First-principles data

We ran PBE on Li<sub>2</sub>NiZrO<sub>4</sub> (C2/m, #12) (uniaxial [010] strain of -2.4%, laterally clamped) and found that its mean electron effective mass is 2.41 m_e.
We ran r2SCAN+rVV10 on BaSrTi2O6 (Amm2) and found that its mean electron effective mass is 0.68 m_e.
When ordered WSe<sub>1.5</sub>Te<sub>0.5</sub> (P-3m1, #164) is calculated with LDA, the mean electron effective mass is 0.57 m_e.
When Li<sub>2</sub>TaAsO<sub>6</sub> (R3, #146) is calculated with PBE, the mean electron effective mass is 0.72 m_e.
We ran PBEsol+D3(BJ) on sodium sulfide (P6<sub>3</sub>/mmc, #194) (under 4 GPa pressure) and found that its mean electron effective mass is 0.25 m_e.
When SnTi<sub>3</sub>Se<sub>8</sub> (P-4, #81) is calculated with PBEsol, the mean electron effective mass is 1.02 m_e.
When a two-dimensional crystal of gallium telluride is calculated with PBEsol+D3, the mean electron effective mass is 0.26 m_e.
When Y<sub>2</sub>Sc<sub>3</sub>In<sub>2</sub>N<sub>7</sub> (R3m, #160) (+1% biaxial strain parallel to (0001)) is calculated with PBEsol, the mean electron effective mass is 0.44 m_e.
We ran LDA on Ca2MgH4Bi2O10 (P-1) and found that its mean electron effective mass is 0.50 m_e.
When Cu<sub>6</sub>Hg<sub>3</sub>As<sub>4</sub>S<sub>12</sub> (R3, #146) (-2% [0001] uniaxial strain) is calculated with PBEsol, the mean electron effective mass is 0.09 m_e.
We ran TPSS on ordered Hf<sub>0.5</sub>Zr<sub>0.5</sub>GeO<sub>4</sub> (P2, #3) and found that its mean electron effective mass is 0.46 m_e.
We ran rSCAN on NaBiZr<sub>2</sub>O<sub>6</sub> (P4/mmm, #123) and found that its mean electron effective mass is 0.44 m_e.
We ran PBEsol on SnWO<sub>5</sub> (Pm, #6) (uniaxial [001] strain of +3.6%, laterally clamped) (remark: doubtful) and found that its mean electron effective mass is 0.42 m_e.
When B1 magnesium oxide is calculated with PBEsol, the mean electron effective mass is 0.34 m_e.
We ran PBEsol on Ba4Zr3SnO12 (P4/mmm) and found that its mean electron effective mass is 0.59 m_e.
When ordered NiCl<sub>1.5</sub>Br<sub>0.5</sub> (C2/m, #12) is calculated with LDA (remark: doubtful), the mean electron effective mass is 1.10 m_e.
We ran PBE on β-tridymite SiO2 (P63/mmc) (at 6 GPa) and found that its mean electron effective mass is 0.61 m_e. When SiO2 (amorphous) is measured, the electron mass is 0.5 m_e (film, tunnelling effective mass, thermally grown thin oxide, Fowler-Nordheim tunnelling).
We ran PBEsol on matlockite-type CaFI (P4/nmm) and found that its mean electron effective mass is 0.59 m_e.
When ordered Al<sub>0.5</sub>Ga<sub>0.5</sub>P<sub>0.5</sub>As<sub>0.5</sub> (Pmc2<sub>1</sub>, #26) (shear strain of +1.2% between the [001] and [010] directions) is calculated with PBEsol, the mean electron effective mass is 0.23 m_e.
We ran LDA (VWN) on Tl2SnCl6 (Fm-3m) (at 1 GPa) and found that its mean electron effective mass is 0.36 m_e.
When BaPbZr<sub>2</sub>O<sub>6</sub> (Pmm2, #25) is calculated with PBE, the mean electron effective mass is 0.69 m_e.
When NaLaZr<sub>2</sub>O<sub>6</sub> (P4/mmm, #123) is calculated with PBEsol (remark: doubtful), the mean electron effective mass is 0.59 m_e.
We ran PBEsol on Sn2GeSiO6 (R3) and found that its mean electron effective mass is 0.88 m_e.
When ordered Ge<sub>1.5</sub>Si<sub>1.5</sub>N<sub>4</sub> (Cc, #9) (+1% biaxial strain parallel to (001)) is calculated with GLLB-SC, the mean electron effective mass is 0.37 m_e.
When Be4I5Br3 (P1) is calculated with PBEsol+D3(BJ)+SOC, the mean electron effective mass is 0.89 m_e.
When ordered Cs<sub>0.5</sub>Rb<sub>0.5</sub>GeCl<sub>3</sub> (P4/mmm, #123) is calculated with PBEsol, the mean electron effective mass is 0.13 m_e.
When defect chalcopyrite ZnGa2Se4 (I-4) (+3% biaxial strain in the (001) plane) is calculated with LDA, the mean electron effective mass is 0.13 m_e.
When ordered PbS<sub>0.2</sub>Te<sub>0.8</sub> (R3m, #160) is calculated with PBEsol, the mean electron effective mass is 0.35 m_e.
When Ca<sub>3</sub>Mn<sub>2</sub>O<sub>8</sub> (R-3m, #166) is calculated with PBEsol (remark: doubtful), the mean electron effective mass is 1.51 m_e.
We ran r2SCAN on titanium dioxide (P6<sub>2</sub>22, #180) and found that its mean electron effective mass is 1.20 m_e. Experimentally, TiO2 (anatase, I41/amd) has an electron mass of 1 m_e (single crystal).
When ordered CdS<sub>0.8</sub>Te<sub>0.2</sub> (I-4m2, #119) is calculated with PBEsol, the mean electron effective mass is 0.08 m_e.
We ran PBEsol on PbHgTe<sub>2</sub> (P3m1, #156) and found that its mean electron effective mass is 0.09 m_e.